Formula, Symmetry, Case, Functional, Mean distance to the nearest neighbour [Å], Mean distance from the Ge site to its 6 nearest neighbours [Å]
Ge3N2O3, "Cmcm, #63", at the lattice parameters of Ti3N2O3, GGA-PBEsol, 1.939, 1.997